Computed values

Within r²SCAN+rVV10, C14H12ClNO (Pc) is found to have a conduction-band effective mass of 9.80 mₑ. Within r²SCAN+rVV10, TiICl3 (P2_1/m, no. 11) is found to have a conduction-band effective mass of 5.50 mₑ. Within r²SCAN+rVV10, AgPd2F11 (Ibam) is found to have a conduction-band effective mass of 13.00 mₑ. Cs3Tm3PuS8 (R-3m, no. 166) was studied in r²SCAN+rVV10, where its conduction-band effective mass equals 9.60 mₑ. W2OF8 (P1) was studied in r²SCAN+U+rVV10, where its conduction-band effective mass equals 6.90 mₑ. MnO2 (manganese dioxide) (P4_2/m, no. 84) was studied in r²SCAN+U, where its conduction-band effective mass equals 2.10 mₑ. Within r²SCAN+U, Li2MnO2 (P-3m1, no. 164) is found to have a conduction-band effective mass of 0.51 mₑ. CsTlMnCl4 (P21/m) was studied in r²SCAN+U+rVV10, where its conduction-band effective mass equals 0.86 mₑ. Within r²SCAN, LaBiSnO6 (P-31c) is found to have a conduction-band effective mass of 0.63 mₑ. Rb2DyErSe4 (P2/m, no. 10) was studied in r²SCAN+rVV10, where its conduction-band effective mass equals 0.52 mₑ. Within r²SCAN+U, Ba4Fe2PtO10 (Cmce, no. 64) is found to have a conduction-band effective mass of 5.10 mₑ. K3Ag3CdBr8 (R-3m, no. 166) was studied in r²SCAN+rVV10, where its conduction-band effective mass equals 0.37 mₑ. KSi (potassium silicide) (I4_1/acd, no. 142) was studied in r²SCAN, where its conduction-band effective mass equals 0.41 mₑ. RbK2CaI5 (Immm, no. 71) was studied in r²SCAN+rVV10, where its conduction-band effective mass equals 0.40 mₑ. Au3F8 (P2_1/c, no. 14) was studied in r²SCAN+rVV10, where its conduction-band effective mass equals 6.70 mₑ. Within r²SCAN+rVV10, InF (indium monofluoride) (P6_3/m, no. 176) is found to have a conduction-band effective mass of 0.34 mₑ. Within r²SCAN+U, AgMgVCl6 (P-31c, no. 163) is found to have a conduction-band effective mass of 17.00 mₑ. Within r²SCAN+rVV10, MgIn2SnBr6 (R3, no. 146) is found to have a conduction-band effective mass of 0.62 mₑ. BIBO (bismuth triborate) was studied in r²SCAN, where its conduction-band effective mass equals 0.88 mₑ. C8H12N6O4 (P2_1/c, no. 14) was studied in r²SCAN+rVV10, where its conduction-band effective mass equals 3.90 mₑ. Within r²SCAN+rVV10, Rb3Tm2SbTe6 (C2/m, no. 12) is found to have a conduction-band effective mass of 1.40 mₑ. Within r²SCAN, MgO (magnesium oxide) (P6_3/mmc, no. 194) is found to have a conduction-band effective mass of 0.44 mₑ. Within r²SCAN, Ca3CrN4 (Pmn2_1, no. 31) is found to have a conduction-band effective mass of 3.20 mₑ. Within r²SCAN, CaY2SnO6 (R3, no. 146) is found to have a conduction-band effective mass of 0.51 mₑ.